DFT results

| crystal | space group | case | functional | remark | result |
|---|---|---|---|---|---|
| organosilicate glass (SiCOH) with two methyl groups to three Si (modelled as Si27C18O45H54) | - | reaction Si-CH3 + HCl → Si-Cl + CH4 of one molecule with one Si-CH3 bond, at one 1.85 Å bond picked as typical, with the attacked Si bonded to 3 O and 1 C, and the leaving C to 3 H and 1 Si at angles of 108°, 112° and 113° to the bond | rev-vdW-DF2 on r2SCAN+rVV10 geometries | not checked against measurements; the glass is a bond-switching model | energy of the molecule beside the bond before it reacts (relative to the free gas and the empty glass) -0.36 eV |
| freestanding (011)-oriented Hf0.5Zr0.5O2 thin film 8 cation layers thick, cut from the ferroelectric orthorhombic Pca2_1 phase | - | polar axis c, Hf and Zr in alternate planes, at -3% biaxial strain, with 1 × (OH⁻ added on the positive face and H⁺ added on the negative face) per 35 Å² cell | r2SCAN+rVV10 | not checked against measurements | mean bond length of O bound to 2 cations (at the polarization's positive face) 1.97 Å; mean Bader charge of O bound to 2 cations (at the polarization's positive face) -1.26 e; mean bond length of O bound to 3 cations (at the polarization's positive face) 2.08 Å; mean Bader charge of O bound to 3 cations (at the polarization's positive face) -1.29 e; mean bond length of OH bound to 1 cation (at the polarization's positive face) 1.94 Å; mean Bader charge of OH bound to 1 cation (at the polarization's positive face) -0.64 e |
| isolated neutral B–Os atom pair | - | lowest-energy state found, zero impact parameter, as a function of c.m. collision energy | scalar-relativistic PBE0 | not checked against measurements; lacks spin-orbit coupling, which matters here | distance of closest approach (at 1 eV) 1.356 Å; distance of closest approach (at 3 eV) 1.307 Å; distance of closest approach (at 10 eV) 1.196 Å; distance of closest approach (at 30 eV) 1.038 Å; distance of closest approach (at 100 eV) 0.818 Å; distance of closest approach (at 300 eV) 0.616 Å |
| InGaZnO4 quenched into the amorphous state at 3 K ps⁻¹ | - | Zn atom (bonded to 4 O; 3.74 Å from the defect) at an O vacancy holding two H (charge +2; as one H on metal and a hydroxyl; the missing O was bonded to 3 In and 1 Zn; nearest metals In at 2.1 Å, In at 2.1 Å, In at 2.6 Å, Zn at 2.7 Å and Ga at 3.2 Å) | LAK on r2SCAN geometries | such values missed their lab check; a learned potential made the glass | quadrupole coupling C_Q of ⁶⁷Zn -25.8 MHz |
| amorphous indium-zinc oxide (1:1 In:Zn) | - | O atom (neighbours Zn at 1.96 Å (which has 4 O), In at 2.12 Å (5 O), In at 2.13 Å (5 O), In at 2.23 Å (5 O); 3.53 Å from the defect) at an O vacancy (charge +2; the missing O was bonded to 4 In; nearest metals In at 1.8 Å, In at 2.3 Å, In at 2.7 Å, In at 2.7 Å and In at 3.4 Å), 1 eV smearing, energy calibration from the experimental ZnO peak position | r2SCAN with a full core hole | not checked against measurements; a learned potential made the glass; the structure isn't a minimum in HSE06; includes a lasting rearrangement of the glass | peak cross-section of the O K-edge absorption (1st of 2 peaks) 1.12 Mb; peak cross-section of the O K-edge absorption (2nd of 2 peaks) 0.88 Mb |
| the transition state of the gas-phase reaction Ru(C2H5)Cp(CO)2 + Si(NH2)4 → Ru(NH2)Cp(CO)2 + Si(NH2)3(CH2CH3) | - | singlet path; second reactant: a molecular model of an amino group; surface modeled: silicon nitride | ωB97X-D3(BJ) | another of the model's groups binds in the highest saddle, which may lie too low | Ru-C distance (breaking bond) 2.70 Å; Ru-C Mayer bond order (breaking bond) 0.18; Si-N distance (breaking bond) 1.80 Å; Si-N Mayer bond order (breaking bond) 0.90; Ru-N distance (forming bond) 2.13 Å; Ru-N Mayer bond order (forming bond) 0.47 |
| a-HfO2/a-InGaZnO4 stack | - | O atom (bonded to 2 Zn at 1.85 to 1.87 Å and 1 In at 2.01 Å; 3.8 Å from the defect's centre; at the interface) at an O vacancy with added F (charge +1; 0.8 Å into the amorphous InGaZnO4 from the interface) in a stack | r2SCAN ΔSCF on HSE06 geometries | atoms' shifts narrowly missed their lab check; one small model of the interface; includes a wider rearrangement of the stack; atoms move off their sites | core-level O 1s binding-energy shift (relative to the mean line inside the amorphous InGaZnO4 without the defect) -0.37 eV |
| silicon | - | N–N complex (N_Si–N_i), most stable geometry for each charge state | r2SCAN | - | relaxation volume (charge 0) -19.8 Å³; slope of the formation energy with tensile biaxial strain in the (001) plane (charge 0, minimum over orientations) -1 meV/%; slope of the formation energy with tensile biaxial strain in the (001) plane (charge 0, maximum over orientations) 228 meV/%; slope of the formation energy with tensile strain under uniaxial stress along [110] (charge 0, minimum over orientations) -28 meV/%; slope of the formation energy with tensile strain under uniaxial stress along [110] (charge 0, maximum over orientations) 133 meV/% |
| the aqueous cleavage of the Si-Si bond of Si(SiH3)(OH)2-SiH3 (a cluster model of silicon) by HF2⁻ | - | 3 further explicit waters, etchant at 1 mol/L, associative path | LC-ωPBE-D3(BJ)/SMD//B3LYP-D4 | this method missed its lab check; in ωB97M-V/SMD it lies below a neighboring minimum, so is no barrier from that side | Gibbs energy of the third transition state relative to the separated reactants (H transfer, 25 °C) 54.9 kJ/mol |
| amorphous multicomponent oxide with In, Ga and Zn cations in a mole ratio of 4:2:3 | - | O atom (bonded to 3 In and 1 Zn at 2.00 to 2.26 Å), undefected host, quenched structure no. 3 | LAK on r2SCAN geometries | such values missed their lab check; a learned potential made the glass | quadrupole coupling C_Q of ¹⁷O -2.92 MHz |
| reaction MoH2Cp2* → MoH2(cyclo[CCHCHCHCH])(Cp)* + H* on Si-terminated Mo3Si(110) | - | - | RPBE//rev-vdW-DF2 | - | energy of the transition state relative to the gas-phase reactant 0.53 eV |
| isolated Li atom on a suspended pristine 1T-PtSe2 monolayer | - | - | RPBE on r2SCAN+rVV10 geometries | the same calculation in r2SCAN+rVV10 missed its lab check | binding energy (at its deepest site, against the free atom, positive if bound) 1.71 eV; energy relative to the free atom (at the transition state for passing through) -0.10 eV |
| removal of C2H4 from gaseous AlH3(C2H4) to leave AlH3 | - | - | r2SCAN-D4//ωB97X-D3(BJ) | not checked against measurements | bond dissociation energy at 0 K 0.50 eV |
| p(2×2)-O/Ir(111) (0.25 ML, fcc hollow) | - | surface O atom (bonded to Ir, and to C of the adsorbate; 0.7 Å above the adsorbate-free surface's top heavy atom) beside intact adsorbed acetylacetone (enol), surface coverage 0.98 nm⁻² | RPBE ΔSCF on r2SCAN+rVV10 geometries | its lab check passed, but had no case like this; a bond of the surface opens | core-level O 1s binding energy (from the Fermi level, calibrated to one measured line) 530.13 eV |
| (111) SrTiO3/BaTiO3 perovskite SL | - | 2 and 2 cation planes in turn, stress-free, space group Cm, pseudocubic axes a ≤ b ≤ c | PBEsol | the same calculation in r2SCAN+rVV10 missed its lab check; the cell is polar, so this may be a frozen ferroelectric's response; omits the quantum motion that keeps real SrTiO3 non-polar | soft-mode frequency along a 92 cm-1; soft-mode frequency along b 92 cm-1; soft-mode frequency along c 100 cm-1; soft-mode share of the ionic permittivity along a 0.20; soft-mode share of the ionic permittivity along b 0.18; soft-mode share of the ionic permittivity along c 0.15 |
| a-SiO2 (4.1 Si-CH3/nm²) | - | inhibitor layer of aniline (bound by aniline → C6H6N* + H*, opening a bond of the surface), 1.45 nm² periodic slab model | r2SCAN+rVV10 | this method missed its lab check on layers' densities and losses; one patch of a glass that a learned potential made; sensitive to the site; the slab may have a lower form; this layer may not form | saturation coverage (until sites run out or further molecules gain over 1.2 eV less than the first) 2.8 molecules per nm² |
| niobium disilicide | No. 180 | suspended 0.48 nm diameter [2-1-10]-oriented nanowire, longitudinal transport at 300 K, one 6-atom Nb2Si4 unit per period | PBEsol on rescaled r2SCAN geometries | not checked against measurements; partly reconstructed from the ideal cut | ballistic conductance (Fermi level shifted by -0.2 eV) 0.996 G₀; ballistic conductance (Fermi level shifted by -0.1 eV) 0.865 G₀; ballistic conductance (Fermi level shifted by +0.1 eV) 1.78 G₀; ballistic conductance (Fermi level shifted by +0.2 eV) 2.97 G₀ |
| β-silicon nitride | - | substitutional Sb impurity at the N site (Sb_N), N site, CN = 3 (Si), d_avg = 1.74 Å, M = 0 μB (q = 0), 1 μB (q = -1) | HISS | it has rearranged away from the named sites; one charge is never the lowest (negative U); such values missed their lab check | emission width at 0 K (hole capture at charge -1) 0.75 eV |
| amorphous HfO2 with a surface OH density of 6.7 nm⁻² | - | O atom (bonded to H and C; donating an H bond to O) of intact adsorbed HCOOH, surface coverage 0.84 nm⁻² | r2SCAN on r2SCAN+rVV10 geometries | one small patch, and a learned potential made the glass; at best metastable, as a reacted form is lower | Bader charge of O (ground state) -1.23 e; Bader charge of O (with the core hole, counting its charge) -0.71 e; adsorbate's gain of Bader electrons with the core hole (which overstates the charge transfer) 0.18 |
| first transition state in the aqueous cleavage of the Si-N bond of Si(OH)3-N(SiH3)2 (a cluster model of silicon nitride) by water (helped by ethylenediamine) | - | 3 further explicit waters, etchant at 1 mol/L, associative path; at this point: Si-O forms and H transfer | B3LYP-D4/C-PCM | - | Si-N distance (bond to the leaving group) 1.748 Å; magnitude of the imaginary frequency 148 cm-1; Si-O distance (forming bond) 2.087 Å; angle between the forming bond and the bond to the leaving group 86 degrees |
| Ru | P63/mmc | in uniaxial strain normal to (0001), lateral lattice held | r2SCAN | past the first instability in r2SCAN | true tensile stress (at 9% tensile strain) 43.1 GPa; true tensile stress (at 12% tensile strain) 50.8 GPa; true tensile stress (at 15% tensile strain) 55.6 GPa; true tensile stress (at 18% tensile strain) 57.4 GPa; true tensile stress (at 21% tensile strain) 57.0 GPa; true tensile stress (at 24% tensile strain) 55.3 GPa |
| one Rh atom on a freestanding ML h-BN membrane with a tetra-vacancy (B site and its three nearest-neighbour sites empty) | - | - | r2SCAN+rVV10 | this method missed its lab check | binding energy (at its deepest site, against the free atom, positive if bound) 4.65 eV; energy relative to bulk Rh (at its deepest site) 1.14 eV; energy relative to an adatom on the pristine sheet (at its deepest site) -3.65 eV |
| gaseous trichlorooxovanadium (VOCl3) | - | Cl atom (bonded to V; one of 3 alike), isolated-molecule calculation | r2SCAN+rVV10 | - | bond length Cl-V 2.14 Å |
| Al-N cleavage by HF2⁻(aq) in a model of AlN in alkali (cluster: [Al(OH)3-NH2]⁻) | - | 3 extra explicit H2O, [etchant] = 1 M, incoming ligand coordinates to the metal first | r2SCAN-D4/SMD//B3LYP-D4 | this method missed its lab check; continuum solvation is poor at so high a charge; includes the metal's uptake of water; the metal may hold too few waters | Gibbs energy of the reactant complex relative to the separated reactants (25 °C) -47.7 kJ/mol; Gibbs energy of the first transition state relative to the separated reactants (Al-F forms, 25 °C) -34.2 kJ/mol; Gibbs energy of the intermediate relative to the separated reactants (with the bond whole and a new group other than water on the metal, 25 °C) -84.1 kJ/mol; Gibbs energy of the second transition state relative to the separated reactants (Al-N breaks, 25 °C) -70.8 kJ/mol; Gibbs energy of the product complex relative to the separated reactants (25 °C) -85.7 kJ/mol |